## a-Ga-Zn-O (cation ratio Ga:Zn = 2:1), Ga atom (bonded to 5 O; 2.48 Å from the defect) at an O vacancy holding two H (charge +2; as one H on metal and a hydroxyl; the missing O was bonded to 2 Ga and 1 Zn; nearest metals Zn at 1.7 Å, Ga at 1.8 Å, Ga at 3.1 Å, Ga at 3.3 Å and Ga at 3.3 Å)
HSE06 on r²SCAN geometries results
remark: such values missed their lab check; a learned potential made the glass; includes a lasting rearrangement of the glass
gallium-71 quadrupolar coupling C_Q: 19.2 MHz

## a-Ga-Zn-O (cation ratio Ga:Zn = 5:1), Ga atom (bonded to 4 O at 1.82 to 1.87 Å) (the higher in coupling of 2 such), defect-free, quenched sample 5
LAK on r²SCAN geometries results
remark: such values missed their lab check; a learned potential made the glass
gallium-71 quadrupolar coupling C_Q: 20.1 MHz

## a-In-Ga-O (cation ratio In:Ga = 1:5), Ga atom (bonded to 5 O; 3.05 Å from the defect) at an O vacancy (charge +2; the missing O was bonded to 4 Ga; nearest metals Ga at 2.2 Å, Ga at 2.3 Å, Ga at 3.1 Å, Ga at 3.1 Å and Ga at 3.1 Å)
LAK on r²SCAN geometries results
remark: such values missed their lab check; a learned potential made the glass; includes a lasting rearrangement of the glass; the sign means little, as η is near 1
gallium-71 quadrupolar coupling C_Q: 21.8 MHz

## amorphous In-Ga-Zn-O (In:Ga:Zn = 1:2:1), Ga atom (bonded to 4 O; 3.92 Å from the defect) at interstitial H (charge +1; as a hydroxyl; nearest metals Ga at 2.3 Å, Ga at 2.4 Å, In at 2.8 Å, Ga at 2.9 Å and In at 3.0 Å)
HSE06 on r²SCAN geometries results
remark: such values missed their lab check; a learned potential made the glass; includes a lasting rearrangement of the glass
gallium-71 quadrupolar coupling C_Q: -13.2 MHz

## a-Ga2O3, Ga atom (bonded to 4 O at 1.83 to 1.90 Å), defect-free, quenched sample 5
LAK on r²SCAN geometries results
remark: such values missed their lab check; a learned potential made the glass
gallium-71 quadrupolar coupling C_Q: 8.1 MHz

## amorphous In-Ga-Zn-O (In:Ga:Zn = 2:1:3), Ga atom (bonded to 4 O; 3.69 Å from the defect) at an O vacancy (charge +2; the missing O was bonded to 2 In and 2 Zn; nearest metals Zn at 2.1 Å, In at 2.3 Å, In at 2.3 Å, Zn at 2.4 Å and Zn at 3.5 Å)
DFT (r2SCAN) results
remark: such values missed their lab check; a learned potential made the glass; the sign means little, as η is near 1
gallium-71 quadrupolar coupling C_Q: 11.4 MHz
quadrupolar asymmetry parameter ηQ: 0.93

## amorphous InGaZnO4 (cooled at 270 K/ps), Ga atom (bonded to 4 O; 2.97 Å from the defect) at interstitial H (charge +1; as a hydroxyl; nearest metals Zn at 2.3 Å, Zn at 2.5 Å, Ga at 2.7 Å, Ga at 3.0 Å and In at 3.0 Å)
HSE06 on r²SCAN geometries results
remark: such values missed their lab check; a learned potential made the glass
gallium-71 quadrupolar coupling C_Q: 14.6 MHz

## amorphous Ga-Zn oxide (Ga:Zn = 1:2), Ga atom (bonded to 4 O; 2.94 Å from the defect) at interstitial H (charge +1; as a hydroxyl; nearest metals Zn at 2.3 Å, Zn at 2.5 Å, Ga at 2.6 Å, Zn at 2.8 Å and Ga at 2.9 Å)
LAK on r²SCAN geometries results
remark: such values missed their lab check; a learned potential made the glass; includes a lasting rearrangement of the glass; the sign means little, as η is near 1
gallium-71 quadrupolar coupling C_Q: -9.3 MHz